First-principles data

trigonal HfWSi2C4 (space group P3m1) (P3m1 order with 40% unlike pairs) was studied in PET-OMAD-S (machine-learned potential), where its relative energy vs. the P3m1 ordering with 20% heteroatomic pairs equals 91.34 meV per atom.

Mg2CdZnS4 (space group P3m1) (P3m1 order with 10% unlike pairs) was studied in PET-OMAD-S (machine-learned potential), where its relative energy vs. the P3m1 ordering with 20% heteroatomic pairs equals -0.140 meV per atom.

Within PET-MAD-S 1.6+D3(BJ) (machine-learned potential), trigonal In2Ga3Al3As8 (space group P3m1) (P3m1 order with 40% unlike pairs) is found to have a relative energy vs. the P3m1 ordering with 20% heteroatomic pairs of -0.884 meV per atom.

trigonal MgCd2HgTe4 (space group P3m1) (P3m1 order with 10% unlike pairs) was studied in r²SCAN, where its relative energy vs. the P3m1 ordering with 20% heteroatomic pairs equals -0.895 meV per atom.